Computed values

H₂I₃ (Fdd2, No. 43), Te_{I} defect (site 1 of 2), sublattice concentration 1/18 by rVV10 (remark: doubtful) → ΔE_sub -0.51 eV
Pd₃La₂MgAs₄ (P-4m2, No. 115) by r2SCAN → lattice constant a 4.425 Å, lattice constant c 10.39 Å